Simulation summary

- rutile TiO2 [P42/mnm], interstitial Zn: HSE06 (remark: a lower state may be missing; this method missed its lab check on levels) zero-phonon line energy E_ZPL for capture of a hole by the defect with charge +1 3.25 eV, Franck–Condon shift for hole capture at charge +1 0.90 eV, mean phonon energy ħω for hole capture at q = +1 82 meV, lower-bound Huang-Rhys factor for capture of a hole by the defect with charge +1 11.0, classical barrier for nonradiative hole capture in charge state +1 1.55 eV, emission peak energy for radiative hole capture in charge state +1 2.36 eV
- 3C-SiC, tungsten dopant on a carbon site: HSE06 zero-phonon line energy E_ZPL for capture of a hole by the defect with charge +1 1.35 eV, Franck–Condon shift for hole capture at charge +1 0.36 eV, mean phonon energy ħω for hole capture at q = +1 68 meV, lower-bound Huang-Rhys factor for capture of a hole by the defect with charge +1 5.2, classical barrier for nonradiative hole capture in charge state +1 0.69 eV, emission peak energy for radiative hole capture in charge state +1 0.99 eV